DFT results

optB88-vdW on rev-vdW-DF2 geometries gives an ordered monolayer of the alcohol C18H38O (R-OH → RO* + ½ H2, R = octadecyl) on unmodified copper (111) (coverage 5.21 molecules nm⁻², 2 per surface cell) (remark: not checked against measurements; noisy by about 0.05 eV) a work function of the uncoated surface of 5.11 eV.

optB88-vdW on rev-vdW-DF2 geometries predicts that an ordered monolayer of the carboxylic acid C7H6O2 (R-COOH → RCOO* + ½ H2, R = phenyl) on unmodified tungsten (110) (coverage 3.54 molecules nm⁻², 1 per surface cell) (remark: not checked against measurements; noisy by about 0.05 eV) has a work function of the uncoated surface of 5.06 eV.

BEEF-vdW on rev-vdW-DF2 geometries predicts that an ordered monolayer of the thiol C4H10S (R-SH → RS* + ½ H2, R = butyl) on unmodified iridium (111) (coverage 5.24 molecules nm⁻², 1 per surface cell) (remark: not checked against measurements) has a work function of the uncoated surface of 5.72 eV.

optB88-vdW on rev-vdW-DF2 geometries gives an ordered monolayer of the sulfonic acid C8H18O3S (R-SO3H → RSO3* + ½ H2, R = octyl) on unmodified molybdenum (110) (coverage 4.09 molecules nm⁻², 2 per surface cell) (remark: not checked against measurements; noisy by about 0.05 eV) a work function of the uncoated surface of 4.85 eV.

optB88-vdW on rev-vdW-DF2 geometries predicts that an ordered monolayer of the carboxylic acid C9H18O2 (R-COOH → RCOO* + ½ H2, R = octyl) on unmodified ruthenium (0001) (coverage 4.54 molecules nm⁻², 2 per surface cell) (remark: not checked against measurements; noisy by about 0.05 eV) has a work function of the uncoated surface of 5.32 eV.

BEEF-vdW on rev-vdW-DF2 geometries gives an ordered monolayer of the phosphonic acid C18H39O3P (R-PO(OH)2 → RPO3* + H2, R = octadecyl) on bare TiN(100) (4.48 molecules per nm², 2 per cell) (remark: not checked against measurements) a work function of the uncoated surface of 3.14 eV.

r²SCAN+rVV10 on rev-vdW-DF2 geometries predicts that an ordered monolayer of the thiol C12H26S (R-SH → RS* + ½ H2, R = dodecyl) on bare Ag(111) (3.97 molecules per nm², 2 per cell) (remark: not checked against measurements) has a work function of the uncoated surface of 4.55 eV.